Q: What does transition-state theory on ωB97M-V//r2SCAN+rVV10 give for the reaction O-MoOCl3* + H2O → O-MoCl3(OH)2* (addition across a double bond; following O-H* + MoOCl4 → O-MoOCl3* + HCl; the grafted Mo is bonded to one O of the surface) on alpha-cristobalite SiO2 (101) surface, single silanol coverage 4.9 /nm² (surface supercell of 1.63 nm²) (remark: not checked against measurements; a higher saddle may lie on the way)?
A: The log10 of the rate of crossing the barrier in s⁻¹ (from the gas at 1 Torr, per free site, 100 °C) is -14.1, the log10 of the rate of crossing the barrier in s⁻¹ (from the gas at 1 Torr, per free site, 200 °C) is -10.8, the log10 of the rate of crossing the barrier in s⁻¹ (from the gas at 1 Torr, per free site, 300 °C) is -8.6, the log10 of the rate of crossing the barrier in s⁻¹ (from the gas at 1 Torr, per free site, 400 °C) is -7.1, the log10 of the rate constant of crossing the barrier in s⁻¹ (from the adsorbed state, 100 °C) is -13.9 and the log10 of the rate constant of crossing the barrier in s⁻¹ (from the adsorbed state, 200 °C) is -8.4.

Task: estimate the transition-state theory on HSE06-D3(BJ)//r2SCAN+rVV10 result for the etch step Br2(g) → Br (held as an anion, near the surface but with no covalent bond to it) + Br (on its neighbour Si and the site's own Si), with the surface's Si-Si (the named bond) parted (the first reaction of Br2 near the Si-Si back bond of (*Si)2SiBr2; once the site has reacted with 1 Br2) on Si(100) 2×1 with both atoms of every dimer bearing one Br (cell area 1.18 nm²) (remark: r2SCAN+rVV10 missed its lab check on barriers; another bond may react more easily; includes the strain of a crowded layer; one ligand starts as a bridge to another atom).
Answer: log10 of the rate of crossing the barrier in s⁻¹ (from the gas at 1 Torr, per free site, 25 °C) -19.7, log10 of the rate of crossing the barrier in s⁻¹ (from the gas at 1 Torr, per free site, 250 °C) -10.4, log10 of the rate of crossing the barrier in s⁻¹ (from the gas at 1 Torr, per free site, 600 °C) -5.3, log10 of the rate constant of crossing the barrier in s⁻¹ (from the adsorbed state, 25 °C) -14.8, log10 of the rate constant of crossing the barrier in s⁻¹ (from the adsorbed state, 250 °C) -3.3 and log10 of the rate constant of crossing the barrier in s⁻¹ (from the adsorbed state, 600 °C) 2.9